1. gaseous RhOI2, name: diiodooxorhodium: ωB97M-V//ωB97X-D3(BJ) (remark: not checked against measurements; unsure, as CCSD(T) disagrees) ionization energy (adiabatic, cation rearranged) 9.13 eV
2. reaction Mo((CH3)3CN)(N(CH3)2)* → Mo((CH3)3CN)* + N(CH3)2* on Si-terminated Mo5Si3(110): harmonic transition-state theory on optB88-vdW//rev-vdW-DF2 (remark: the same calculation in rev-vdW-DF2 missed its lab check on barriers; the barrier may be too low, as DFT didn't follow the whole path) log10 kb (s⁻¹ per site, unit coverages) at 300 °C 4.7
3. amorphous InGaZnO4 cooled from the melt at 3 K/ps, O atom (bonded to 3 In and 1 Zn at 1.91 to 2.23 Å), pristine, quenched model 8: r²SCAN with semicore states (remark: such values missed their lab check; a learned potential made the glass) ¹⁷O quadrupole coupling C_Q (eQV_zz/h) 1.23 MHz
4. diffusion of the interstitial C along the (211) twin boundary in θ-CuAl2: RPBE (remark: not checked against measurements) migration energy along [01-1] 0.75 eV, in-plane diffusion barrier normal to [01-1] 0.75 eV, minimum migration barrier over directions, relative to the bulk value -0.03 eV, migration barrier in the easiest direction minus the bulk's, plus the segregation energy -0.17 eV
5. gas-phase dissociation 1,4-C6H4F2 → C6H4F (SMILES Fc1cc[c]cc1) + F, parent molecule: 1,4-difluorobenzene: r²SCAN-D4//ωB97X-D3(BJ) (remark: not checked against measurements) bond strength (BDE, 0 K) 5.30 eV
6. single Ti dopant replacing a host atom 2.2 Å under the Rh(111) surface: rev-vdW-DF2 (remark: this method missed its lab check on pure metals) Ti-for-Rh substitution energy vs. solid titanium and rhodium -2.95 eV, segregation energy relative to the equivalent site 4.3 Å below the surface (negative if this site is favored) -0.56 eV
7. amorphous In-Ga oxide (In:Ga = 1:2), O atom (neighbours Ga at 1.83 Å (which has 4 O), Ga at 1.90 Å (3 O), Ga at 1.94 Å (5 O); 2.32 Å from the defect) at an O vacancy holding two H (charge +1; as H2; the missing O was bonded to 4 Ga; nearest metals Ga at 1.9 Å, Ga at 2.2 Å, Ga at 2.3 Å, Ga at 2.3 Å and Ga at 3.3 Å): DFT-r2SCAN (remark: not checked against measurements; a learned potential made the glass; this form is never the stable one in HSE06) A_iso(¹⁷O) -38.1 MHz, ¹⁷O hyperfine principal value (smallest in magnitude) -26.5 MHz, intermediate-magnitude ¹⁷O A-tensor principal component -26.6 MHz, principal ¹⁷O hyperfine coupling constant of largest magnitude -61.0 MHz
8. gaseous Ru(dmae)2⁺, cation of: bis(2-dimethylaminoethoxo)ruthenium: ωB97M-V//ωB97X-D3(BJ) (remark: a ground state's spin is unsure) 2S+1 (ground state) 2
9. amorphous oxide with a metal composition of In:Ga:Zn = 3:1:2, O atom (bonded to 3 In and 1 Zn; 2.92 Å from the defect) at interstitial H (charge +1; as a hydroxyl; nearest metals Zn at 2.3 Å, Zn at 2.3 Å, Zn at 2.5 Å, In at 2.6 Å and In at 2.7 Å): LAK on r²SCAN geometries (remark: such values missed their lab check; a learned potential made the glass) ¹⁷O quadrupole coupling C_Q (eQV_zz/h) 1.24 MHz
10. Cu (space group Fm-3m), Cu divacancy: r²SCAN + transition-state theory with r²SCAN vibrations (remark: this method missed its lab check on diffusion in compounds, but not in pure metals) log10 Dd (Dd in cm²/s, diffusivity of the defect itself, T = 300 °C) -7.3
11. SiF2I on Si-terminated tetragonal WSi2(112): rev-vdW-DF2 (remark: some starts fell apart, so it may be short-lived) nearest-neighbour distance from adsorbate Si to surface Si 2.34 Å, intra-adsorbate F–Si bond length 1.60 Å, intra-adsorbate Si–I bond length 2.47 Å
12. Nb/Mo(110) (single adatom): r²SCAN+rVV10 (remark: this method missed its lab check on barriers) Ed (hopping, easiest direction) 0.453 eV
13. rearranged model of NH2- and NH-bearing amorphous Si3N4 with HCl adsorbed at an areal density of 6.9 nm⁻², periodic surface cell, 1.16 nm² in area: r²SCAN+rVV10 (remark: a rebuilt layer, which a real surface needn't reach; one patch of a glass that a learned potential made) vacuum-level shift ΔE_vac from the unmodified surface, with the slab-interior potential as reference 0.77 eV
14. AlN(0001), with NH2 on three in four of the top Al atoms and NH3 on the rest, surface N atom (bonded to 3 H and Al; donating an H bond to F, donating 2 H bonds to N; level with the adsorbate-free surface's top heavy atom) beside reacted XeF2 (split into Xe (with no bond to the surface), F (with no bond to the surface) and F (on Al)), coverage 1.00 per nm²: r²SCAN ΔSCF on r²SCAN+rVV10 geometries (remark: its lab check passed, but had no case like this; the slab has an unscreened polarization field; the slab's own field lowers the top's lines by roughly 0.55 eV against the substrate's; other products may be lower) N 1s BE (vs. E_vac of the adsorbate-free surface, one-point calibration to experiment) 404.08 eV, N 1s CLS relative to the substrate component 3.37 eV, N 1s initial-state shift vs. the substrate line 2.04 eV
15. gas-phase reaction Hf(nPr)(NMe2)3 → HfH(NMe2)3 + propene: PBE0-D3(BJ) (remark: not checked against measurements) ΔH‡_298K for a single step 136.7 kJ/mol, STS − S_reactants at 298 K and 1 bar, single step -7 J/(mol K)
16. CO/Si(100)-(2×1) with NH2 and H on opposite ends of each dimer and every NH2 on the same side of the row, molecularly adsorbed at 0.85 per nm²: r²SCAN+rVV10 (remark: at best metastable, as a reacted form is lower in r2SCAN+rVV10) closest-contact distance between adsorbate C and surface H atoms not bonded to each other 2.44 Å, largest change in C-O bond length on adsorption 0.000 Å
17. amorphous Al2O3 with 7.2 OH per nm², reaction O-[C3H9Si]* + Mo(MeCp)(CO)2(NO) → O-Mo(CO)2(NO)* + [C3H9Si]MeCp (Mo(MeCp)(CO)2(NO) = dicarbonyl(methylcyclopentadienyl)(nitrosyl)molybdenum) at a full inhibitor layer of (dimethylamino)trimethylsilane (bound by SiMe3(NMe2) + H* → SiC3H9* + C2H7N; 2.7 per nm²), 1.11 nm² cell: r²SCAN+rVV10 (remark: one patch of a glass that a learned potential made; the slab has a lower form) QTAIM charge of the reacting O atom at the transition state -1.58 e, QTAIM charge of the reacting Si atom at the transition state 2.90 e, QTAIM charge of the reacting Mo atom at the transition state 1.74 e, QTAIM charge of the reacting C atom at the transition state -0.39 e
18. gas-phase reaction Si(CH3)3(N(CH3)2) + HOSiH2OSiH2OH → Si(CH3)3(OSiH2OSiH2OH) + HN(CH3)2, second reactant: a molecular model of a pair of neighbouring silanols; surface modeled: silica: ωB97X-D3(BJ) ΔS_rxn at 298 K and 1 bar -17.7 J/(mol K), ZPE contribution to the enthalpy of reaction 4.5 kJ/mol
19. CH3CC* → CH2CC* + H* on the Si-terminated NbSi2(10-12) surface: optB88-vdW//rev-vdW-DF2 (remark: not checked against measurements) reaction energy at infinite separation of the adsorbed species 0.32 eV
20. gas-phase dissociative electron attachment e⁻ + c-C3F6O → C2F3O⁻ (SMILES F[C]1OC1(F)F) + CF3, parent molecule: hexafluoropropylene oxide: r²SCAN-D4//ωB97X-D3(BJ) (remark: not checked against measurements) 0 K thermochemical limit for the reaction 1.68 eV
21. gas-phase electron-impact dissociative ionization W(OH)2 + e⁻ → OH⁺ + W(OH) + 2e⁻: CCSD(T)//ωB97X-D3(BJ) (remark: not checked against measurements; a ground state's spin is unsure) 0 K thermochemical limit for the reaction 18.27 eV
22. TiN(100) (clean surface), O atom (bonded to Ti of the surface) of adsorbed atomic O, surface concentration Γ = 0.86 nm⁻²: RPBE ΔSCF on r²SCAN+rVV10 geometries (remark: not checked against measurements; a bond of the surface opens) oxygen 1s core-electron binding energy shift (ΔCEBE) from O bonded to 2 H in gaseous H2O, after addition of the work function of the surface without adsorbate -8.29 eV
23. missing N atom near the interface of amorphous Al2O3 with amorphous Si3N4, a-Si3N4 side, 0.2 Å from interface 2, local coordination 2 Al + 2 Si: DFT-r2SCAN (remark: one site in one model; the defect moves or rebonds away from this site; includes a wider rearrangement of the stack; not converged with the cell's size; the same calculation in HSE06 missed its lab check) trap energy ET − EV for the +3/0 transition, with respect to the a-Si3N4 valence band 1.16 eV
24. Lu3Os (space group Pnma), r2SCAN structure, axes c < a < b: DFT-r2SCAN G/A (ballistic) across (111) 0.219 ×10¹⁵ S/m²